Crystal; Case; Theory; Remark; Initial-state part of the Cl 2p3/2 shift (relative to Cl bonded to Si in gaseous SiMeCl3, after adding the adsorbate-free surface's work function) [eV]
Ru(0001)-(2×2) with 0.25 ML of O in hcp sites; "Cl atom (bonded to Si; one of 2 alike) of intact adsorbed SiMeCl3, adsorbed at an areal density of 0.99/nm²"; r²SCAN ΔSCF on r²SCAN+rVV10 geometries; "not checked against measurements; at best metastable, as a reacted form is lower"; 0.77